First-principles data

1. Cr4GeSe8 (R-3m, no. 166), Cr-site Mn (Mn_{Cr}) (site 2 of 2), 1 in 8: r2SCAN+rVV10 electronic DOS in a window of about ±0.4 eV centered on the Fermi energy 0.382 states/eV per atom, near-E_F spin polarization 61.29 %, net spin magnetization integrated over the cell 21.36 Bohr magnetons, maximum local spin moment 3.421 Bohr magnetons
2. NiRhRu4 (11-20) surface (P3m1, no. 156), 4.0 Å film: HSE06 electronic DOS in a window of about ±0.2 eV centered on the Fermi energy 0.937 states/eV per atom
3. Pd2PtYb (P4/mmm, no. 123): LAK (remark: 4f levels left out) computed E_g 0.00 eV
4. NbTi2Zn (I4/mmm, no. 139): PET-MAD-S 1.6 (machine-learned potential) elastic stiffness coefficient c44 53.45 GPa, ν_VRH 0.341, v_L (polycrystal) 5.117 km s⁻¹, shear sound speed (polycrystalline) 2.512 km s⁻¹, θ_D from the mean sound velocity 330.9 K
5. CdS4Yb2 (I41/amd, no. 141), Cd-site Bi (Bi_{Cd}), 1 in 4: r2SCAN+SOC (remark: doubtful) electronic DOS in a window of about ±0.4 eV centered on the Fermi energy 2.649 states/eV per atom
6. BaLaSi2Zn2 (11-20) surface (P-3m1, no. 164), 4.2 Å film: r2SCAN+SOC work function Φ 2.60 eV
7. Ag3Pt (11-20) surface (R-3m, no. 166), 5.6 Å film: EAM (force field) surface energy γ 1.39 J/m^2
8. Ga4Se3Te3 (010) surface (Cm, no. 8), 6.1 Å film: HSE06 ⟨d_NN⟩ 2.401 Å, geometric slab thickness excluding atomic radii 6.286 Å, separation of the closest pair of atoms 2.312 Å
9. scheelite-type strontium molybdate(VI), Mo-site Al (Al_{Mo}), 1 in 4: PBEsol (remark: doubtful: it relaxed to a cell whose proportions differ from the given one's by over 8%) ΔE_sub 5.62 eV
10. HfZrTa4Mo2C6 (Pm): PET-MAD-S 1.6 (machine-learned potential) E_form -0.60 eV per atom
11. BiPd2 (P-62m, no. 189), Pd-site Ni (Ni_{Pd}) (13-fold site), 1 in 18: MACE-MPA-0 (machine-learned potential) ΔE_sub 0.95 eV
12. Al4S3Te (Pm-3m, no. 221): r2SCAN-L average volume per atom 19.4 Å³/atom
13. Cu3GaGe4Y2 (P-4m2, no. 115), neutral Y-on-Ge antisite (Y_{Ge}) (site 2 of 3), 30-atom cell, from the pure elements: PBEsol E_form 1.42 eV
14. CoFe5Rh2 (I4/mmm, no. 139): WC electronic DOS in a window of about ±0.4 eV centered on the Fermi energy 0.819 states/eV per atom, near-E_F spin polarization -46.95 %, maximum local spin moment 2.904 Bohr magnetons
15. In3Ir2, (0001)-oriented film, about 11 Å thick: HSE06 computed E_g 0.00 eV
16. NbPt, (100)-oriented film, about 9 Å thick: HSE06 electronic DOS in a window of about ±0.2 eV centered on the Fermi energy 0.773 states/eV per atom